Calculated properties

At the PBEsol level, the point defect Cr_{Fe} in B2 FeAl (site fraction 1/16) shows an electronic density of states near the Fermi level (within about 0.4 eV) of 1.116 states/eV per atom, a spin polarisation in the vicinity of the Fermi level of -56.55 %, a total magnetic moment per cell of 12.76 μB and a highest spin magnetic moment among all atomic sites of 2.376 μB.
At the optB88-vdW level, the neutral point defect Vac_{O} (next to 1 Nb and 2 Ni) in NiNbO4 (#109) (36 atoms per supercell) shows a total magnetic moment per cell of 7.904 μB and a highest spin magnetic moment among all atomic sites of 1.200 μB.
At the GAM level, the neutral point defect Vac_{Li} in LiLa2SbO6 (#14) (40 atoms per supercell) shows a theoretical largest E_g near the Fermi energy of 3.398 eV and a theoretical energy of the lowest unoccupied state relative to the highest occupied state of 0.000 eV.
At the HSE06 level, Ta2CoNi5Al4 (#139) shows a volume of 12.4 Å^3/atom.